## NaTa3O8 in Ibam
DFT (r2SCAN) results
mean Bader charge (Na): 0.90 e
mean Bader charge (Ta): 3.05 e
mean Bader charge (O): -1.26 e

## RuScSbO6 in P4_2nm, no. 102
DFT (r2SCAN) results
mean Bader charge (Sc): 2.15 e
mean Bader charge (Ru): 1.95 e
mean Bader charge (Sb): 3.04 e
mean Bader charge (O): -1.19 e

## Zn3IrCa2 in R-3m, no. 166
DFT (r2SCAN) results
mean Bader charge (Ca): 1.31 e
mean Bader charge (Ir): -1.59 e
mean Bader charge (Zn): -0.34 e

## TaON in C2/m
DFT (r2SCAN) results
mean Bader charge (Ta): 2.85 e
mean Bader charge (O): -1.24 e
mean Bader charge (N): -1.61 e

## lanthanum rhodate in Cmcm, no. 63
DFT (r2SCAN) results
mean Bader charge (La): 2.11 e
mean Bader charge (Rh): 1.28 e
mean Bader charge (O): -1.13 e

## NpNiYO6 in P-31c, no. 163
r²SCAN+U results
mean Bader charge (Y): 2.33 e
mean Bader charge (Ni): 1.35 e
mean Bader charge (Np): 2.94 e
mean Bader charge (O): -1.10 e

## BaCaPd2 in R-3m
DFT (r2SCAN) results
mean Bader charge (Ba): 1.20 e
mean Bader charge (Ca): 1.30 e
mean Bader charge (Pd): -1.25 e

## CrLaS3 in Pnma, no. 62
DFT (r2SCAN) results
mean Bader charge (La): 1.92 e
mean Bader charge (Cr): 1.40 e
mean Bader charge (S): -1.11 e

## Pt2Rh3Cr in Cmmm, no. 65
DFT (r2SCAN) results
mean Bader charge (Cr): 0.99 e
mean Bader charge (Rh): -0.12 e
mean Bader charge (Pt): -0.31 e

## Mg2RhIrSn4 in Amm2
DFT (r2SCAN) results
mean Bader charge (Mg): 1.57 e
mean Bader charge (Rh): -1.54 e
mean Bader charge (Ir): -1.94 e
mean Bader charge (Sn): 0.08 e

## Pt8RhNi2 in C2/m, no. 12
DFT (r2SCAN) results
mean Bader charge (Ni): 0.52 e
mean Bader charge (Rh): 0.27 e
mean Bader charge (Pt): -0.17 e

## copper(II) iodate in P2_1/m, no. 11
r²SCAN+rVV10 results
mean Bader charge (Cu): 1.31 e
mean Bader charge (I): 2.70 e
mean Bader charge (O): -1.12 e